[RPBE//rev-vdW-DF2] the reaction Ru(C2H5)Cp(CO)2* → Ru(C2H5)Cp(CO)* + CO* on Ru(10-15) precovered with 4.1 C2H5 per nm², 1.69 nm² cell (remark: any barrier to entering the layer is left out): saddle-point energy with respect to the gaseous reactant = 1.34 eV
[rev-vdW-DF2] chd* → cyclo[CH2CHCHCHCHCH]* + H* over molybdenum (110) precovered with 5.3 bromine atoms per nm², 1.12 nm² cell, chd: 1,3-cyclohexadiene (remark: this method missed its lab check on clean surfaces' barriers; the layer rearranges into a higher form than its reference, and a lower one may exist; any barrier to entering the layer is left out): saddle-point energy with respect to the gaseous reactant = -1.18 eV
[RPBE//rev-vdW-DF2] Si3H8(ads) → SiH3SiH2(ads) + SiH3(ads) on the Si-terminated (10-12) surface of TaSi2 at a N(CH3)2 precoverage of 3.9 nm⁻², cell cross-section 1.53 nm^2 (remark: the surface itself rearranges; the layer rearranges into a higher form than its reference, and a lower one may exist; only an estimate, as no saddle converged): saddle-point energy with respect to the gaseous reactant = 2.64 eV
[optB88-vdW//rev-vdW-DF2] reaction Si3H8* → SiH3SiH2* + SiH3* on Si-terminated MnP-type RhSi(011) (axes b < a < c) precovered with 4.4 PF3 per nm², cell cross-section 1.58 nm^2 (remark: the same calculation in rev-vdW-DF2 missed its lab check on clean surfaces' barriers; only an estimate, as no saddle converged): saddle-point energy with respect to the gaseous reactant = 0.19 eV
[RPBE//rev-vdW-DF2] splitting of surface-bound SiCl2 into adsorbed SiCl and one chlorine adatom on the silicon-terminated (110) face of Mo3Si precovered with 11.8 oxygen atoms per square nanometer, cell cross-section 1.35 nm^2 (remark: the layer has a lower arrangement that the search missed; the saddle has no imaginary mode on a rigid slab; the surface itself rearranges; the layer rearranges into a higher form than its reference, and a lower one may exist; any barrier to entering the layer is left out): saddle-point energy with respect to the gaseous reactant = -0.41 eV
[optB88-vdW//rev-vdW-DF2] the reaction Rh(cod)(Cp)* → Rh(Cp)* + cod* on Rh(111) precovered with 7.6 O per nm², 1.57 nm² cell, cod: 1,5-cyclooctadiene (remark: the same calculation in rev-vdW-DF2 missed its lab check on clean surfaces' barriers; the layer has a lower arrangement that the search missed; the saddle has no imaginary mode on a rigid slab; the search may have missed a lower arrangement of the layer; DFT didn't follow the whole path): saddle-point energy with respect to the gaseous reactant = 0.24 eV
[r2SCAN+rVV10//rev-vdW-DF2] Cu(hfac)(cod)* → Cu(cyclo[CH2CH2CHCHCH2CHCHCH])(hfac)* + H* step on the aluminum-terminated θ-CuAl2(001) surface precovered with 3.8 CH3 per nm², 1.83 nm² cell, cod: 1,5-cyclooctadiene, hfac: hexafluoroacetylacetonate (remark: the same calculation in rev-vdW-DF2 missed its lab check on clean surfaces' barriers; the surface itself rearranges; the search may have missed a lower arrangement of the layer): saddle-point energy with respect to the gaseous reactant = -1.65 eV
[optB88-vdW//rev-vdW-DF2] reaction Ti(N(CH3)2)3(Cp)* → Ti(cyclo[CCHCHCHCH])(N(CH3)2)3* + H* on Si-terminated C54-TiSi2(111) precovered with 7.7 CH3 per nm², cell cross-section 1.82 nm^2 (remark: the same calculation in rev-vdW-DF2 missed its lab check on clean surfaces' barriers; the barrier may be too high, as the path starts above the reactants' lowest state; the surface itself rearranges; the layer rearranges into a higher form than its reference, and a lower one may exist): saddle-point energy with respect to the gaseous reactant = 2.17 eV
[r2SCAN+rVV10//rev-vdW-DF2] reaction Ir(MeCp)(cod)* → Ir(cyclo[C(CH2)CHCHCHCH])(cod)* + H* on Ir(211) precovered with 1.1 (MeCp) per nm², 1.82 nm² cell, cod: 1,5-cyclooctadiene (remark: the same calculation in rev-vdW-DF2 missed its lab check on clean surfaces' barriers): saddle-point energy with respect to the gaseous reactant = -4.12 eV
[optB88-vdW//rev-vdW-DF2] the reaction NiCp(NO)* → Ni(cyclo[CCHCHCHCH])(NO)* + H* on Si-terminated NiSi2(111) precovered with 5.2 I per nm², 1.15 nm² cell (remark: the same calculation in rev-vdW-DF2 missed its lab check on clean surfaces' barriers): saddle-point energy with respect to the gaseous reactant = 0.51 eV
[r2SCAN+rVV10//rev-vdW-DF2] the reaction Co(iPr-dad)2* → Co(CH3CH(CH3)NCHCNCH(CH3)CH3)(iPr-dad)* + H* on Co/Si-terminated CoSi(100) precovered with 3.8 I per nm², 1.56 nm² cell, iPr-dad: 1,4-diisopropyl-1,4-diazabutadiene (remark: the same calculation in rev-vdW-DF2 missed its lab check on clean surfaces' barriers; the energy of spin polarization is rev-vdW-DF2's; the search may have missed a lower arrangement of the layer; any barrier to entering the layer is left out; the slab's lower magnetic state isn't used): saddle-point energy with respect to the gaseous reactant = -1.24 eV
[rev-vdW-DF2] splitting of surface-bound SiH3Cl into adsorbed SiH2Cl and one hydrogen adatom on the silicon-terminated (10-12) face of NbSi2 precovered with 16.3 fluorine atoms per square nanometer, cell cross-section 1.53 nm^2 (remark: this method missed its lab check on clean surfaces' barriers; the layer has a lower arrangement that the search missed; the surface itself rearranges; the layer rearranges into a lower form than its reference; may include a further rebuilding of the surface; only an estimate, as no saddle converged): saddle-point energy with respect to the gaseous reactant = 0.98 eV, ΔE_TS relative to the clean surface (gas-phase reference for both) = 1.96 eV
[r2SCAN+rVV10//rev-vdW-DF2] reaction NiCp(NO)* → Ni(cyclo[CCHCHCHCH])(NO)* + H* on Ni/Si-terminated NiSi(111) precovered with 2.6 N(CH3)2 per nm², cell cross-section 1.16 nm^2 (remark: the same calculation in rev-vdW-DF2 missed its lab check on clean surfaces' barriers; the layer rearranges into a higher form than its reference, and a lower one may exist; a lower path may have been missed): saddle-point energy with respect to the gaseous reactant = -0.89 eV
[rev-vdW-DF2] reaction Ni(CH2CHCH2)(Cp)* → Ni(CH2CHCH)(Cp)* + H* on Ni-terminated δ-Ni2Si(100) (axes b < a < c) precovered with 3.8 Cl per nm², cell cross-section 1.05 nm^2 (remark: this method missed its lab check on clean surfaces' barriers; the barrier may be too high, as the path starts above the reactants' lowest state; the layer rearranges into a higher form than its reference, and a lower one may exist): saddle-point energy with respect to the gaseous reactant = -1.81 eV
[RPBE//rev-vdW-DF2] reaction Pt(MeCp)(CH3)3* → Pt(cyclo[C(CH2)CHCHCHCH])(CH3)3* + H* on Pt(111): saddle-point energy with respect to the gaseous reactant = 1.22 eV
[r2SCAN+rVV10//rev-vdW-DF2] the reaction MoO2Cl2* → MoOCl2* + O* on Si-terminated tetragonal MoSi2(112) precovered with 4.0 N(CH3)2 per nm², 1.24 nm² cell (remark: the same calculation in rev-vdW-DF2 missed its lab check on clean surfaces' barriers; the surface itself rearranges; any barrier to entering the layer is left out): saddle-point energy with respect to the gaseous reactant = -3.01 eV
[rev-vdW-DF2] dissociation of adsorbed SiH4 into SiH3* and H* on the Ru/Si-terminated (110) surface of CsCl-type RuSi at an O precoverage of 13.4 nm⁻², cell cross-section 0.97 nm^2 (remark: this method missed its lab check on clean surfaces' barriers; the layer has a lower arrangement that the search missed; the surface itself rearranges; counts from the reactant's rearranged layer; the top may be too high, as its layer is in a higher form than the reactant's; may include a further rebuilding of the surface; DFT didn't follow the whole path; an earlier saddle may be higher): saddle-point energy with respect to the gaseous reactant = 0.31 eV
[r2SCAN+rVV10//rev-vdW-DF2] reaction SiH3Cl* → SiH2Cl* + H* on Si-terminated PtSi(011) (axes b < a < c) precovered with 4.4 PF3 per nm², cell cross-section 1.58 nm^2 (remark: the same calculation in rev-vdW-DF2 missed its lab check on clean surfaces' barriers; the layer has a lower arrangement that the search missed; counts from the reactant's rearranged layer; the search may have missed a lower arrangement of the layer; any barrier to entering the layer is left out; the top lies below the separated reactants or products): saddle-point energy with respect to the gaseous reactant = -0.32 eV
[RPBE//rev-vdW-DF2] reaction Co(acac)3* → Co(CH3C(O)CHC(CH2)O)(acac)2* + H* on Si-terminated CoSi2(111) precovered with 4.0 CH3 per nm², 1.49 nm² cell, acac: acetylacetonate: saddle-point energy with respect to the gaseous reactant = 2.55 eV
[RPBE//rev-vdW-DF2] the reaction TiCpCl3* → TiCl3* + (Cp)* on Al-terminated γ-TiAl(110) precovered with 6.6 H per nm², 1.37 nm² cell (remark: counts from the reactant's rearranged layer; the top may be too high, as its layer is in a higher form than the reactant's; DFT didn't follow the whole path): saddle-point energy with respect to the gaseous reactant = 0.65 eV
[r2SCAN+rVV10//rev-vdW-DF2] Al(C2H5)3* → Al(C2H5)2* + C2H5* on the (110) face of CoAl, Al/Co-terminated, with 4.4 Cl nm⁻² preadsorbed, cell cross-section 0.91 nm^2 (remark: the same calculation in rev-vdW-DF2 missed its lab check on clean surfaces' barriers; the saddle has no imaginary mode on a rigid slab; the layer rearranges into a higher form than its reference, and a lower one may exist; the slab's lower magnetic state isn't used): saddle-point energy with respect to the gaseous reactant = -0.76 eV
[r2SCAN+rVV10//rev-vdW-DF2] reaction Ru(chd)(CO)3* → Ru(CO)3* + chd* on Al-terminated RuAl(100) precovered with 4.3 C2H5 per nm², 1.61 nm² cell, chd: 1,3-cyclohexadiene (remark: the same calculation in rev-vdW-DF2 missed its lab check on clean surfaces' barriers; any barrier to entering the layer is left out): saddle-point energy with respect to the gaseous reactant = 0.09 eV
[optB88-vdW//rev-vdW-DF2] WOCl4(ads) → WOCl3(ads) + Cl(ads) on WSi2(112) (tetragonal, Si termination, H precoverage 7.2 nm⁻²), cell cross-section 1.24 nm^2 (remark: the same calculation in rev-vdW-DF2 missed its lab check on clean surfaces' barriers; the layer rearranges into a higher form than its reference, and a lower one may exist; any barrier to entering the layer is left out; DFT didn't follow the whole path): saddle-point energy with respect to the gaseous reactant = -0.86 eV